Calculations on the (10-10) surface of Ca3N2 (No. 167) (7.1 Å film) with SCAN yield an ionization energy of 2.08 eV.
With WC, we obtain for TiNi (No. 157) a net magnetization of 0.14 Bohr magnetons per atom.
With HSE06, we obtain for Se substituting for F (2-fold site) in a sheet of PtOF2 (1 in 16) a substitution energy of 2.03 eV.
With evGW0@r2SCAN, we obtain for HgCd3BeS5 (No. 1) a theoretical VBM–CBM gap of 2.30 eV.